Simulation summary

Pt7Cu (Fm-3m) by BLYP => density of states within about 0.4 eV of the Fermi energy 1.178 states/eV per atom